{"formula": "P_Si defect near the polar-face SiO2/4H-SiC interface", "case": "2.3 Å into the amorphous SiO2 from interface 2, the C face, (000-1), of 4H-SiC against SiO2, at a site bonded to 1 C + 3 O", "xc": "DFT-HSE06", "remark": "one site in one model; one charge is only metastable; its depth differs with its charge; this method missed its lab check", "transition level above valence band of 4H-SiC (+1/0) [eV]": 4.17, "transition level below conduction band of 4H-SiC (+1/0) [eV]": -1.03, "transition level above valence band of amorphous SiO2 (+1/0) [eV]": 6.43, "transition level below conduction band of amorphous SiO2 (+1/0) [eV]": 1.05, "transition level above valence band of 4H-SiC (+1/-1) [eV]": 3.20, "transition level below conduction band of 4H-SiC (+1/-1) [eV]": -0.06}